{"compound": "NiCu₂Al₂", "system": "(010) slab, about 7 Å thick ({001} on the underlying tetragonal axes), with Sn for the outermost Al", "method": "SG4", "computed E_gap [eV]": 0.0}
{"compound": "tetragonal Mg₂TiRh₄In", "space_group": "P4/mmm", "system": "neutral In vacancy (V_In), 32-atom cell", "method": "LDA (VWN)", "average DOS within approximately ±0.4 eV of the Fermi level [states/eV per atom]": 0.419}
{"compound": "CdAs2", "space_group": "Pna21", "system": "(010) surface, 8.5 Å film", "method": "mBEEF", "WF [eV]": 5.0}
{"compound": "BaCN2", "space_group": "R-3c", "system": "Pb substituting for Ba, 1 in 12", "method": "HSE", "a-axis length [Å]": 15.08, "unit-cell parameter c [Å]": 7.385, "mean distance between the dopant and its 10 nearest neighbours [Å]": 2.949, "volumetric strain based on volume per atom [%]": -0.450}